Computed values

crystal & system & method & remark & result \\
\hline
uncovered (111) face of rhodium & adsorbed product of the step Ru(dmbd)(CO)3 → Ru(dmbd)(CO)2* + CO* (dmbd = 2,3-dimethylbutadiene), adsorbed at a surface density of 1.01 × 10¹⁴ per cm² & r2SCAN on r2SCAN+rVV10 geometries & the product may have lower forms & post-adsorption work function φ 4.68 eV \\
reaction Ti(N(CH3)2)2Cl2(g) + 2 SiH3CH3(g) → TiSi2(s) + 2 CH3NCH2(g) + 2 H2(g) + 2 CH4(g) + 2 HCl(g) & - & CCSD(T) with measured sublimation enthalpies and rev-vdW-DF2's formation energy of the solid & - & ΔH_rxn(298 K) 2.99 eV \\